Simulation summary

Q: What does r²SCAN ΔSCF on HSE06 geometries give for an Al atom (bonded to 6 O at 1.85 to 2.13 Å; 1.3 Å into the amorphous Al2O3 from the interface) in a stack of amorphous Al2O3/amorphous SiO2 heterostructure (remark: atoms' shifts narrowly missed their lab check; one small model of the interface; the frozen core made Al's shifts 12% off in test molecules)?
A: The E_B − ⟨E_B⟩ for Al 2p (average taken inside the amorphous Al2O3) is 0.48 eV.

Task: estimate the r²SCAN ΔSCF result for Sn at the Al position in α-Al2O3 in #167 (charge -1, atom: Al with 6 O at 1.90 to 1.93 Å, 3.0 Å from the defect) (remark: such values missed their lab check, which had only other elements).
Answer: Al 2p binding energy shift with respect to the pristine bulk -0.57 eV, initial-state component of the aluminum 2p XPS chemical shift, referenced to the defect-free host -0.53 eV and screening contribution to the Al 2p binding-energy shift with respect to the pristine crystal -0.04 eV

Task: estimate the r²SCAN ΔSCF result for B on Al's site next to O on N's site in wurtzite AlN in P63mc (charge -1, atom: Al with 1 O at 1.83 Å and 3 N at 1.87 to 1.88 Å, 1.8 Å from the defect) (remark: such values missed their lab check, which had only other elements).
Answer: Al 2p binding energy shift with respect to the pristine bulk 0.01 eV, initial-state component of the aluminum 2p XPS chemical shift, referenced to the defect-free host -0.09 eV and screening contribution to the Al 2p binding-energy shift with respect to the pristine crystal 0.10 eV

Q: What does PBEsol ΔSCF on HSE06 geometries give for an Al atom (bonded to 3 N at 1.89 to 1.98 Å and 1 Ga at 2.68 Å; 1.8 Å from the defect's centre; 6.2 Å into the Al0.25Ga0.75N from the interface at the Ga face (0001) of Al0.25Ga0.75N) at an N vacancy (charge -1; 6.1 Å into the Al0.25Ga0.75N from the interface at the N face (000-1) of Al0.25Ga0.75N) in a stack of Al2O3/Al0.25Ga0.75N(0001) stack (remark: atoms' shifts narrowly missed their lab check; one small model of the interface; the glass has partly ordered; the frozen core made Al's shifts 12% off in test molecules)?
A: The Al 2p CLS vs. the same atom with the defect absent is -0.52 eV, the Al 2p initial-state shift referenced to the same atom without the defect is 0.02 eV and the final-state component of the Al 2p CLS vs. the same atom in the defect-free cell is -0.54 eV.

Q: What does r²SCAN ΔSCF on HSE06 geometries give for an Al atom (bonded to 4 O at 1.75 to 1.77 Å; 2.1 Å into the amorphous Al2O3 from the interface) in a stack of amorphous HfO2/amorphous Al2O3 heterostructure (remark: atoms' shifts narrowly missed their lab check; one small model of the interface; the frozen core made Al's shifts 12% off in test molecules)?
A: The E_B − ⟨E_B⟩ for Al 2p (average taken inside the amorphous Al2O3) is -0.32 eV.